First-principles data

Calculations on gaseous Ir(PMe3) (name: (trimethylphosphine)iridium) with binary-encounter-Bethe (BEB) theory on Hartree-Fock orbitals with an ωB97M-V threshold (remark: not checked against measurements; Hartree-Fock's electronic state may differ from DFT's) yield a total electron impact ionisation cross-section at 50 eV of 18.9 Å², a total electron impact ionisation cross-section at 70 eV of 19.5 Å², a total electron impact ionisation cross-section at 100 eV of 18.7 Å², a total electron impact ionisation cross-section at 200 eV of 14.6 Å², a total electron impact ionisation cross-section at 500 eV of 8.47 Å² and a total electron impact ionisation cross-section at 1000 eV of 5.11 Å².
Calculations on gaseous Hf(OH)3 (name: trihydroxohafnium) with binary-encounter-Bethe (BEB) theory on Hartree-Fock orbitals with an ωB97M-V threshold (remark: not checked against measurements; Hartree-Fock's electronic state may differ from DFT's) yield a total electron impact ionisation cross-section at 50 eV of 8.86 Å², a total electron impact ionisation cross-section at 70 eV of 9.63 Å², a total electron impact ionisation cross-section at 100 eV of 9.66 Å², a total electron impact ionisation cross-section at 200 eV of 8.09 Å², a total electron impact ionisation cross-section at 500 eV of 4.98 Å² and a total electron impact ionisation cross-section at 1000 eV of 3.08 Å².
Calculations on gaseous CoCp(CO)(NH3) (name: ammine(carbonyl)(cyclopentadienyl)cobalt) with binary-encounter-Bethe (BEB) theory on Hartree-Fock orbitals with an ωB97M-V threshold (remark: not checked against measurements; Hartree-Fock's electronic state may differ from DFT's; a ground state's spin is unsure) yield a total electron impact ionisation cross-section at 50 eV of 17.8 Å², a total electron impact ionisation cross-section at 70 eV of 19.2 Å², a total electron impact ionisation cross-section at 100 eV of 19.1 Å², a total electron impact ionisation cross-section at 200 eV of 15.9 Å², a total electron impact ionisation cross-section at 500 eV of 9.76 Å² and a total electron impact ionisation cross-section at 1000 eV of 6.05 Å².
Calculations on gaseous Rh(EtCp)(cod) (name: (1,5-cyclooctadiene)(ethylcyclopentadienyl)rhodium) with binary-encounter-Bethe (BEB) theory on Hartree-Fock orbitals with an ωB97M-V threshold (remark: not checked against measurements; Hartree-Fock's electronic state may differ from DFT's) yield a total electron impact ionisation cross-section at 50 eV of 38.2 Å², a total electron impact ionisation cross-section at 70 eV of 40.6 Å², a total electron impact ionisation cross-section at 100 eV of 39.6 Å², a total electron impact ionisation cross-section at 200 eV of 31.6 Å², a total electron impact ionisation cross-section at 500 eV of 18.6 Å² and a total electron impact ionisation cross-section at 1000 eV of 11.3 Å².